Simulation summary

Crystal  System  Theory  Remark  Result
a-InGaO (In:Ga = 1:2)  O atom (bonded to 1 In and 2 Ga; to 2 In and 2 Ga without the defect; 2.89 Å from the defect) at an O vacancy (charge 0; the missing O was bonded to 1 In and 2 Ga; nearest metals Ga at 1.7 Å, In at 1.8 Å, Ga at 2.4 Å, Ga at 3.4 Å and Ga at 3.4 Å)  r2SCAN  such values missed their lab check; a learned potential made the glass; it may ionize in a larger cell  ¹⁷O NMR quadrupolar coupling parameter C_Q -3.23 MHz; electric-field-gradient (EFG) asymmetry η 0.88
a-InZnO (In:Zn = 1:2)  O atom (neighbours Zn at 1.84 Å (which has 3 O), Zn at 1.89 Å (4 O), In at 2.02 Å (5 O); 3.56 Å from the defect) at an O vacancy (charge 0; the missing O was bonded to 1 In and 3 Zn; nearest metals Zn at 1.7 Å, In at 2.4 Å, Zn at 2.4 Å, Zn at 2.7 Å and Zn at 3.0 Å)  LAK on r²SCAN geometries  such values missed their lab check; a learned potential made the glass  ¹⁷O NMR quadrupolar coupling parameter C_Q 3.60 MHz; electric-field-gradient (EFG) asymmetry η 0.78
a-GaZnO (Ga:Zn = 2:1)  O atom (bonded to 2 Ga and 1 Zn; 3.55 Å from the defect) at interstitial H (charge -1; as H on metal; nearest metals Ga at 1.6 Å, Ga at 2.5 Å, Zn at 2.6 Å, Ga at 2.9 Å and Ga at 3.1 Å)  r2SCAN  such values missed their lab check; a learned potential made the glass; usually not the lowest form at this charge; the sign means little, as η is near 1  ¹⁷O NMR quadrupolar coupling parameter C_Q 4.45 MHz; electric-field-gradient (EFG) asymmetry η 0.94
a-GaZnO (Ga:Zn = 1:5)  O atom (bonded to 1 Ga and 3 Zn; 3.56 Å from the defect) at interstitial H (charge +1; as a hydroxyl; nearest metals Zn at 2.3 Å, Zn at 2.3 Å, Zn at 2.5 Å, Zn at 2.6 Å and Zn at 2.6 Å)  HSE06 on r²SCAN geometries  such values missed their lab check; a learned potential made the glass; the sign means little, as η is near 1  ¹⁷O NMR quadrupolar coupling parameter C_Q -2.61 MHz
non-crystalline In–Ga–Zn oxide with [In]:[Ga]:[Zn] = 3:1:2  O atom (bonded to 1 In, 1 Ga and 1 Zn; 2.03 Å from the defect) at interstitial H (charge +1; as a hydroxyl; nearest metals Zn at 2.5 Å, In at 2.5 Å, In at 2.8 Å, In at 2.9 Å and Ga at 2.9 Å)  HSE06 on r²SCAN geometries  such values missed their lab check; a learned potential made the glass  ¹⁷O NMR quadrupolar coupling parameter C_Q 3.94 MHz
non-crystalline In–Ga–Zn oxide with [In]:[Ga]:[Zn] = 3:2:1  O atom (bonded to 2 In and 1 Ga; to 2 In and 2 Ga without the defect; 2.18 Å from the defect) at an O vacancy (charge +2; the missing O was bonded to 1 In and 2 Ga; nearest metals In at 1.9 Å, Ga at 2.2 Å, Ga at 2.7 Å, Ga at 3.4 Å and Ga at 3.5 Å)  HSE06 on r²SCAN geometries  such values missed their lab check; a learned potential made the glass; includes a lasting rearrangement of the glass  ¹⁷O NMR quadrupolar coupling parameter C_Q 4.60 MHz
a-GaZnO (Ga:Zn = 5:1)  O atom (bonded to 2 Ga; to 3 Ga without the defect; 1.80 Å from the defect) at interstitial H (charge +1; as a hydroxyl; nearest metals Ga at 2.4 Å, Ga at 2.4 Å, Ga at 2.4 Å, Ga at 2.5 Å and Ga at 2.9 Å)  LAK on r²SCAN geometries  such values missed their lab check; a learned potential made the glass; the sign means little, as η is near 1  ¹⁷O NMR quadrupolar coupling parameter C_Q -3.63 MHz
non-crystalline In–Ga–Zn oxide with [In]:[Ga]:[Zn] = 10:1:1  O atom (bonded to 4 In; 3.32 Å from the defect) at interstitial H (charge -1; as a hydroxyl; nearest metals In at 2.7 Å, In at 2.8 Å, In at 2.8 Å, In at 3.0 Å and In at 3.0 Å)  LAK on r²SCAN geometries  such values missed their lab check; a learned potential made the glass; metals trap two of the electrons, and in HSE06 such forms are almost never as stable as charge +1; includes a lasting rearrangement of the glass  ¹⁷O NMR quadrupolar coupling parameter C_Q 2.63 MHz